DFT results

r2SCAN+rVV10 predicts that triclinic NaI·2H₂O (P-1) has a rms displacement along one axis at 298 K (Na) of 0.192 Å, a rms displacement along one axis at 298 K (O) of 0.200 Å, a rms displacement along one axis at 298 K (H) of 0.257 Å and a rms displacement along one axis at 298 K (I) of 0.186 Å.